DFT results

wurtzite aluminum nitride in P63mc, No. 186, complex formed by a Mg substitutional on Al and a Mg substitutional on Al, charge 0, spin 1, about Cs symmetry, nucleus: Al with 4 N at 1.87 to 1.91 Å, 2.93 Å from the atom with the most spin | r²SCAN on HSE06 geometries (remark: the isotropic part lacks core polarization) | ²⁷Al Fermi contact coupling A_iso: -9.19 MHz | b(²⁷Al) = (A∥ − A_iso)/2: 0.42 MHz
alpha-Al2O3 in R-3c, Zr on Al's site next to interstitial H, charge -2, spin 1, about C3 symmetry, nucleus: Al with 6 O at 1.84 to 1.98 Å, 4.77 Å from the atom with the most spin, mean of 3 alike | PBEsol on HSE06 geometries (remark: not a gapped ground state in this method; the isotropic part lacks core polarization) | ²⁷Al Fermi contact coupling A_iso: 10.1 MHz | b(²⁷Al) = (A∥ − A_iso)/2: 0.28 MHz